formula & space group & case & method & result \\
\hline
Ni4CdSb & C2/m, no. 12 & - & DFT-r2SCAN & mean density of states in a window of roughly ±0.2 eV centred on EF 0.704 states/eV per atom \\
CuPdP & P4/nmm & - & DFT-HSE06 & mean density of states in a window of roughly ±0.2 eV centred on EF 0.431 states/eV per atom \\
ZrTaPt & P4/nmm & - & M06-SX & mean density of states in a window of roughly ±0.2 eV centred on EF 0.299 states/eV per atom \\
Sn2GePb5 & Cmm2, no. 35 & ε_biax = +3% in the (001) plane & HSE03 & mean density of states in a window of roughly ±0.2 eV centred on EF 0.175 states/eV per atom; total energy per atom referenced to zero strain 9.122 meV per atom; average in-plane stress (σxx + σyy)/2 (tensile > 0) 1.199 GPa \\
Hf2Ti2CN3 & Pmmm, no. 47 & - & OFR2 & mean density of states in a window of roughly ±0.2 eV centred on EF 0.345 states/eV per atom \\
HfPdGeSi & Pmn21, no. 31 & with the lattice vectors of TiPdGeSi & vdW-DF-C09 & mean density of states in a window of roughly ±0.2 eV centred on EF 0.365 states/eV per atom \\
Sc2Te3 & C2/c & at 6 GPa & DFT-r2SCAN & mean density of states in a window of roughly ±0.2 eV centred on EF 0.056 states/eV per atom \\
Ni2CuAl & I4/mmm, no. 139 & ε_biax = +1% in the (001) plane, all other strains zero & DFT-PBEsol & mean density of states in a window of roughly ±0.2 eV centred on EF 0.326 states/eV per atom; avg. Fermi velocity vF 6.736 10⁵ m/s \\
Nb2TiMo & Fm-3m, no. 225 & - & DFT-HSE06 & mean density of states in a window of roughly ±0.2 eV centred on EF 1.227 states/eV per atom; avg. Fermi velocity vF 5.241 10⁵ m/s \\
SrNi2Ge & P63/mmc & - & DFT-HSE06 & mean density of states in a window of roughly ±0.2 eV centred on EF 0.461 states/eV per atom \\
Pt5Au & P-62m, no. 189 & with the lattice vectors of Pt5Cu & DFT-r2SCAN & mean density of states in a window of roughly ±0.2 eV centred on EF 1.552 states/eV per atom; Drude plasma energy ħω_p averaged over directions 6.073 eV; intraband plasma energy for polarisation parallel to the c axis 5.552 eV; ρ0λ averaged over transport directions 5.695 10⁻¹⁶ Ω m²; ρ0λ within the basal plane 5.469 10⁻¹⁶ Ω m²; ρ0λ along c 6.207 10⁻¹⁶ Ω m² \\
Ta2CrIr & P4/mmm, no. 123 & ε_biax = -3.6% in the (001) plane, all other strains zero & DFT-HSE06 & mean density of states in a window of roughly ±0.2 eV centred on EF 0.356 states/eV per atom; avg. Fermi velocity vF 4.886 10⁵ m/s \\
WPt5 & P-62m, no. 189 & at 4.5 gigapascals & DFT-PBEsol & mean density of states in a window of roughly ±0.2 eV centred on EF 1.063 states/eV per atom \\
HfAl2 & Cmmm & - & optB86b-vdW & mean density of states in a window of roughly ±0.2 eV centred on EF 0.324 states/eV per atom \\
YNiAuZn & R3m, no. 160 & - & DFT-HSE06 & mean density of states in a window of roughly ±0.2 eV centred on EF 0.454 states/eV per atom; avg. Fermi velocity vF 6.559 10⁵ m/s \\
Ti3Pt & Pm-3n & at 3 GPa & DFT (LDA) & mean density of states in a window of roughly ±0.2 eV centred on EF 1.160 states/eV per atom \\
HfCo2Ga & Fm-3m & - & DFT-HSE06 & mean density of states in a window of roughly ±0.2 eV centred on EF 0.450 states/eV per atom; spin polarisation of the electronic states near the Fermi level -44.25 %; largest atomic spin magnetic moment 1.753 μ_B \\
ordered Sn0.25Si0.75 & P-6m2, no. 187 & - & rMS-RPBEl & mean density of states in a window of roughly ±0.2 eV centred on EF 0.089 states/eV per atom \\
Hf2NbC3 & P-3m1, no. 164 & +0.8% uniaxial strain parallel to [0001] & r2SCAN+SOC & mean density of states in a window of roughly ±0.2 eV centred on EF 0.248 states/eV per atom; total energy per atom referenced to zero strain 1.184 meV per atom; tension-positive uniaxial stress 3.788 GPa \\
TaCu2In & Fm-3m, no. 225 & ε_biax = +2% in the (110) plane & DFT-PBEsol & mean density of states in a window of roughly ±0.2 eV centred on EF 0.499 states/eV per atom; avg. Fermi velocity vF 3.412 10⁵ m/s; total energy per atom referenced to zero strain 8.285 meV per atom; average in-plane stress (σxx + σyy)/2 (tensile > 0) 4.378 GPa \\
RhZnSn & F-43m, no. 216 & with the lattice vectors of AgZnSn & DFT-PBEsol & mean density of states in a window of roughly ±0.2 eV centred on EF 0.571 states/eV per atom; avg. Fermi velocity vF 7.476 10⁵ m/s; Drude plasma energy ħω_p averaged over directions 6.674 eV; ρ0λ averaged over transport directions 9.088 10⁻¹⁶ Ω m² \\
BaLaAu2Sn2 & P-3m1, no. 164 & +0.5% uniaxial strain parallel to [0001] & DFT-r2SCAN & mean density of states in a window of roughly ±0.2 eV centred on EF 0.613 states/eV per atom; total energy per atom referenced to zero strain 0.158 meV per atom; tension-positive uniaxial stress 0.191 GPa \\
Sr3Tl2As4 & C2/m, no. 12 & - & DFT-PBEsol & mean density of states in a window of roughly ±0.2 eV centred on EF 0.127 states/eV per atom \\
Sr2Au & Pnnm & +2.4% biaxial strain in the (010) plane & DFT (LDA) & mean density of states in a window of roughly ±0.2 eV centred on EF 0.574 states/eV per atom; total energy per atom referenced to zero strain 3.734 meV per atom; average in-plane stress (σxx + σyy)/2 (tensile > 0) 0.643 GPa \\